Simulation summary

rhombohedral KInO2 [R-3m]
functional: HSE06 hybrid DFT
calculated E_g: 3.73 eV

cubic In16SbAs15 [I-43m]
functional: HSE06 hybrid DFT
calculated E_g: 0.39 eV

ScInS3 [I41/amd]
functional: r2SCAN+rVV10, without spin-orbit coupling, over all directions
CBM effective mass: 0.67 m₀

Ni4PdPt3 [P4/mmm], (104) surface
functional: RPBE
H adsorption energy (RPBE): -0.37 eV
S adsorption energy (RPBE): -1.507 eV
DFT-RPBE ΔΔE_ads(H − S): 1.14 eV

monoclinic Al2Si2O7 (1 1 -1) surface [C2/c]
functional: band alignment in G0W0 (on r2SCAN's bands)
ionization energy (G0W0): 10.51 eV
depth of the G0W0 conduction band minimum below the vacuum level at the most stable surface: 1.58 eV

NiAs-type TiS, interstitial C
functional: r2SCAN meta-GGA
E_b of one added C atom: -2.88 eV
ΔV_rel(C_i): 13.5 Å³
C-induced change in net cell magnetic moment (one atom added): 0.00 μB

trigonal Nb2W3Mo4 (20-21) surface [P-3m1]
functional: r2SCAN meta-GGA
surface energy per unit area: 3.43 J m-2

rhombohedral ZrTa2C2 [R-3m]
functional: r2SCAN meta-GGA
compression modulus: 252 GPa